HLE17 predicts that a free-standing 2D crystal of CrSCl (chromium thiochloride) [P3m1, trigonal] (2 ML) has a maximum spin magnetic moment on a single atom of 3.424 Bohr magnetons. GGA-PBEsol gives a neutral Ti-site vacancy (8-fold site) in Ti3IrCo2 [P4/mmm, tetragonal] (supercell size: 24 atoms) (remark: doubtful) a maximum spin magnetic moment on a single atom of 0.433 Bohr magnetons. HISS gives Sr2Ag2NiO2Se2 [I4/mmm, tetragonal] a maximum spin magnetic moment on a single atom of 1.755 Bohr magnetons. GGA-PBEsol predicts that Ag incorporated on the Sr sublattice in SrSnO3 (strontium tin oxide) [R-3c, rhombohedral] (doped with 25% silver) (remark: doubtful: the cells may differ in a second way, such as a distortion that only some of them made, so their differences needn't come from the stated change) has a maximum spin magnetic moment on a single atom of 0.349 Bohr magnetons. HSE06+D3(BJ) gives a free-standing 2D crystal of Cu2MoCl6 [R-3, rhombohedral] (1-layer-thick film) a maximum spin magnetic moment on a single atom of 1.795 Bohr magnetons. r2SCAN+rVV10 gives CdCoC2O6 [R-3, rhombohedral] a maximum spin magnetic moment on a single atom of 2.662 Bohr magnetons. HSE06 hybrid DFT gives AgCo4MnTe2Se6 [R3m, rhombohedral] a maximum spin magnetic moment on a single atom of 4.310 Bohr magnetons. r2SCAN meta-GGA gives the (100) surface of Pu2Ni2Sn [P4/mbm] (3.5 Å film) (remark: not the ground state; doubtful: the result may have an error that comes from the set-up or the analysis) a maximum spin magnetic moment on a single atom of 4.883 Bohr magnetons. r2SCAN meta-GGA gives Sr2CoZnO2Se2 [Cm, monoclinic] a maximum spin magnetic moment on a single atom of 2.277 Bohr magnetons. HSE06 hybrid DFT gives La4Co3NiO10 [P-1, triclinic] a maximum spin magnetic moment on a single atom of 2.615 Bohr magnetons. r2SCAN meta-GGA predicts that the (010) surface plane of NiV2O6 (nickel(II) metavanadate) [Amm2, orthorhombic] (10.7 Å thick) has a maximum spin magnetic moment on a single atom of 1.639 Bohr magnetons. r2SCAN meta-GGA predicts that a neutral Na vacancy in post-perovskite NaZnF3 [Cmcm] (30-atom cell) has a maximum spin magnetic moment on a single atom of 0.067 Bohr magnetons.